[BEEF-vdW] ordered Sc2In0.5Al0.5 in P-6m2, No. 187: elastic constant C33 = 132.6 GPa, elastic constant C44 = 43.92 GPa, Poisson's ratio (Hill average) = 0.245, longitudinal speed of sound in a polycrystal = 5.559 km/s, transverse speed of sound in a polycrystal = 3.232 km/s, elastic Debye temperature = 379.4 K
[GGA-PBEsol] K2Cd2F4BrCl in I4mm, No. 107: elastic constant C33 = 27.81 GPa, elastic constant C44 = 6.81 GPa, Poisson's ratio (Hill average) = 0.362, longitudinal speed of sound in a polycrystal = 3.406 km/s, transverse speed of sound in a polycrystal = 1.585 km/s, elastic Debye temperature = 190.1 K
[GGA-PBEsol] RhPdNi2Ge2 in P4mm, No. 99: elastic constant C33 = 330.7 GPa, elastic constant C44 = 64.81 GPa, Drude plasma energy (mean over directions) = 3.679 eV, Drude plasma energy (in the basal plane) = 3.836 eV, Drude plasma energy (along c) = 3.344 eV, resistivity times mean free path, ρλ (mean over directions) = 16.01 10⁻¹⁶ Ω m²
[r²SCAN] SrCuSn in P63/mmc, No. 194: elastic constant C33 = 60.62 GPa, elastic constant C44 = 25.14 GPa, Poisson's ratio (Hill average) = 0.320, longitudinal speed of sound in a polycrystal = 3.706 km/s, transverse speed of sound in a polycrystal = 1.909 km/s, elastic Debye temperature = 211.5 K
[GGA-PBEsol] SrCa2LaRu in P4/mmm, No. 123: elastic constant C33 = 94.03 GPa, elastic constant C44 = 18.80 GPa, Drude plasma energy (mean over directions) = 2.828 eV, Drude plasma energy (in the basal plane) = 2.754 eV, Drude plasma energy (along c) = 2.969 eV, resistivity times mean free path, ρλ (mean over directions) = 23.36 10⁻¹⁶ Ω m²
[GGA-PBEsol] Sr4Cu2N in I4/mmm, No. 139: elastic constant C33 = 50.37 GPa, elastic constant C44 = 13.22 GPa, Poisson's ratio (Hill average) = 0.289, longitudinal speed of sound in a polycrystal = 3.690 km/s, transverse speed of sound in a polycrystal = 2.010 km/s, elastic Debye temperature = 219.1 K
[GGA-PBEsol] Zr3TaC2N2 in R-3m, No. 166: elastic constant C33 = 483.3 GPa, elastic constant C44 = 213.7 GPa, Poisson's ratio (Hill average) = 0.226, longitudinal speed of sound in a polycrystal = 7.683 km/s, transverse speed of sound in a polycrystal = 4.572 km/s, elastic Debye temperature = 662.3 K
[r²SCAN] CdGeP2 chalcopyrite: elastic constant C33 = 100.6 GPa, elastic constant C44 = 52.93 GPa, Poisson's ratio (Hill average) = 0.276, longitudinal speed of sound in a polycrystal = 5.268 km/s, transverse speed of sound in a polycrystal = 2.932 km/s, elastic Debye temperature = 344.4 K [observed: Debye temperature 340 K (chalcopyrite, calorimetric, 0 K value, low-temperature specific heat)]
[vdW-DF2] WSnS2Se2 in P-3m1, No. 164: elastic constant C33 = 35.36 GPa, elastic constant C44 = 10.20 GPa, Poisson's ratio (Hill average) = 0.267
[rVV10] Ag2ThBr6 in P-31m: elastic constant C33 = 28.64 GPa, elastic constant C44 = 5.65 GPa, Poisson's ratio (Hill average) = 0.341
[GGA-PBEsol] SrZn2GaGe in I4mm, No. 107: elastic constant C33 = 120.5 GPa, elastic constant C44 = 51.91 GPa, Drude plasma energy (mean over directions) = 4.863 eV, Drude plasma energy (in the basal plane) = 5.335 eV, Drude plasma energy (along c) = 3.745 eV, resistivity times mean free path, ρλ (mean over directions) = 18.23 10⁻¹⁶ Ω m²
[GGA-PBEsol] CaCuAgSi2 in I-4m2, No. 119: elastic constant C33 = 181.6 GPa, elastic constant C44 = 55.33 GPa, Drude plasma energy (mean over directions) = 5.544 eV, Drude plasma energy (in the basal plane) = 5.230 eV, Drude plasma energy (along c) = 6.123 eV, resistivity times mean free path, ρλ (mean over directions) = 14.12 10⁻¹⁶ Ω m²
[GGA-PBEsol] YZn2SbO6 in R3: elastic constant C33 = 183.4 GPa, elastic constant C44 = 62.60 GPa, Poisson's ratio (Hill average) = 0.312, longitudinal speed of sound in a polycrystal = 6.085 km/s, transverse speed of sound in a polycrystal = 3.183 km/s, elastic Debye temperature = 464.9 K
[B3LYP+SOC] Na2PbSnCl6 in R3, No. 146: elastic constant C33 = 12.36 GPa, elastic constant C44 = 5.00 GPa, Poisson's ratio (Hill average) = 0.248, longitudinal speed of sound in a polycrystal = 2.192 km/s, transverse speed of sound in a polycrystal = 1.269 km/s, elastic Debye temperature = 132.8 K
[rVV10] Ti2SnS5Se in P3m1, No. 156: elastic constant C33 = 41.21 GPa, elastic constant C44 = 9.85 GPa, Poisson's ratio (Hill average) = 0.256
[HSE06+D3(BJ)] Nb2PtS4Se2 in P3m1, No. 156: elastic constant C33 = 61.33 GPa, elastic constant C44 = 28.80 GPa, Poisson's ratio (Hill average) = 0.224
[HSE] AgLa2Y in P4/mmm, No. 123: elastic constant C33 = 51.60 GPa, elastic constant C44 = 24.47 GPa, Poisson's ratio (Hill average) = 0.316, longitudinal speed of sound in a polycrystal = 2.935 km/s, transverse speed of sound in a polycrystal = 1.522 km/s, elastic Debye temperature = 160.2 K
[GGA-PBEsol] Ti4AuAg in P4/mmm, No. 123: elastic constant C33 = 169.2 GPa, elastic constant C44 = 87.77 GPa, Drude plasma energy (mean over directions) = 3.675 eV, Drude plasma energy (in the basal plane) = 3.619 eV, Drude plasma energy (along c) = 3.783 eV, resistivity times mean free path, ρλ (mean over directions) = 16.12 10⁻¹⁶ Ω m²
[GGA-PBEsol] Nb6CN2 in P-31m, No. 162: elastic constant C33 = 440.4 GPa, elastic constant C44 = 141.1 GPa, Poisson's ratio (Hill average) = 0.296, longitudinal speed of sound in a polycrystal = 7.313 km/s, transverse speed of sound in a polycrystal = 3.937 km/s, elastic Debye temperature = 551.2 K
[GGA-PBEsol] ordered YZrGe0.5Si0.5 in P4mm, No. 99: elastic constant C33 = 184.7 GPa, elastic constant C44 = 49.56 GPa, Drude plasma energy (mean over directions) = 3.122 eV, Drude plasma energy (along c) = 2.359 eV, resistivity times mean free path, ρλ (mean over directions) = 16.84 10⁻¹⁶ Ω m², resistivity times mean free path, ρλ (in the basal plane) = 13.98 10⁻¹⁶ Ω m²
[GGA-PBEsol] CaLu2SbN in P4/mmm, No. 123: elastic constant C33 = 116.9 GPa, elastic constant C44 = 41.70 GPa, Drude plasma energy (mean over directions) = 4.976 eV, Drude plasma energy (in the basal plane) = 4.770 eV, Drude plasma energy (along c) = 5.366 eV, resistivity times mean free path, ρλ (mean over directions) = 10.65 10⁻¹⁶ Ω m²
[HSE] ordered Hf0.75Ti0.25P in P3m1, No. 156: elastic constant C33 = 282.4 GPa, elastic constant C44 = 144.3 GPa, Poisson's ratio (Hill average) = 0.245, longitudinal speed of sound in a polycrystal = 5.722 km/s, transverse speed of sound in a polycrystal = 3.327 km/s, elastic Debye temperature = 425.6 K
[GGA-PBEsol] TiCu2Ga in P63/mmc, No. 194: elastic constant C33 = 264.7 GPa, elastic constant C44 = 64.68 GPa, Poisson's ratio (Hill average) = 0.297, longitudinal speed of sound in a polycrystal = 5.663 km/s, transverse speed of sound in a polycrystal = 3.044 km/s, elastic Debye temperature = 424.1 K
[GGA-PBEsol] CaLa2Zn3 in P4/mmm, No. 123: elastic constant C33 = 71.20 GPa, elastic constant C44 = 32.98 GPa, Drude plasma energy (mean over directions) = 3.635 eV, Drude plasma energy (in the basal plane) = 3.694 eV, Drude plasma energy (along c) = 3.514 eV, resistivity times mean free path, ρλ (mean over directions) = 17.61 10⁻¹⁶ Ω m²